DFT results

fifth intermediate in the aqueous cleavage of the Si-N bond of Si(NH2)3-NHSiH3 (a cluster model of silicon nitride) by acetic acid, 3 further explicit waters, etchant at 1 mol/L, associative path; at this point: adduct by B3LYP-D4/C-PCM → Si(central)–N(leaving) bond length 2.025 Å